Computed values

With ωB97M-V//ωB97X-D3(BJ), we obtain for gaseous HfCl4(NH3) (name: amminetetrachlorohafnium) (remark: not checked against measurements) an IE_v of 11.11 eV, an adiabatic ionization energy of 10.04 eV, an EA_vert of 0.29 eV, an adiabatic EA of 0.79 eV and a first VDE of the corresponding monoanion of 1.65 eV. With PBE0-D3(BJ)//ωB97X-D3(BJ), we obtain for gaseous La(tBu)Cl2 (name: (tert-butyl)dichlorolanthanum) (remark: not checked against measurements) an IE_v of 7.65 eV, a first adiabatic ionization energy (cation relaxes to a rearranged structure) of 6.82 eV, an EA_vert of 0.98 eV, an adiabatic EA of 1.06 eV and a first VDE of the corresponding monoanion of 1.16 eV. With r2SCAN-D4//ωB97X-D3(BJ), we obtain for gaseous Hf(NMe2)2(OEt) (name: bis(dimethylamido)(ethoxo)hafnium) (remark: not checked against measurements) an IE_v of 5.75 eV, an adiabatic ionization energy of 5.43 eV, an EA_vert of 0.06 eV, an adiabatic EA of 0.09 eV and a first VDE of the corresponding monoanion of 0.25 eV. With PBE0-D3(BJ)//ωB97X-D3(BJ), we obtain for gaseous BCl2(OMe) (name: dichloro(methoxy)borane) (remark: not checked against measurements) an IE_v of 11.15 eV and an adiabatic ionization energy of 10.77 eV.